Simulation summary

Formula; Space group; System; Functional; Cleaving energy [J/m²]
2H-tungsten(IV) telluride; P6₃/mmc, hexagonal; 2D sheet, 1 layer; rev-vdW-DF2; 0.37